- Be₃Zn₂S₃Se₂ [No. 160]: DFT-HSE06 theoretical direct gap E_g,dir 3.579 eV, harmonic mean of the directional hole effective masses 0.407 m₀
- K₆Ag₂IBr₃ [No. 5]: HISS theoretical direct gap E_g,dir 2.370 eV, polycrystalline shear modulus in the Voigt-Reuss-Hill approximation 6.07 GPa, polycrystalline Young's modulus (Hill) 15.37 GPa, Poisson's ratio (Hill) 0.265, v_L (polycrystal) 2.613 km s⁻¹, transverse sound velocity v_t of the polycrystalline aggregate 1.477 km s⁻¹
- NaLi₂PBr₆ [No. 148]: DFT-PBEsol (remark: doubtful: two programs disagree under PBEsol) electron band mass 0.81 m₀
- MgAuZn₂ [No. 123]: SevenNet-0 (machine-learned potential) enthalpy of formation -0.27 eV per atom
- WCoNiSi₃ [No. 25]: SG4 electronic density of states near the Fermi level (within about 0.4 eV) 0.596 states/eV per atom
- Ti₄N₃O [No. 65]: TM enthalpy of formation -2.05 eV per atom
- MgCdH₂O₂F₂ [No. 6]: mTASK theoretical direct gap E_g,dir 5.523 eV
- InB₃N₄ [No. 215]: PBEsol on HSE06 bands with spin–orbit coupling 300 K electron mobility averaged over x, y and z 78.92 cm2/V·s, mean μ_e in the strained plane at 300 K 78.92 cm2/V·s, electron mobility μ_e normal to the strain plane at 300 K 78.92 cm2/V·s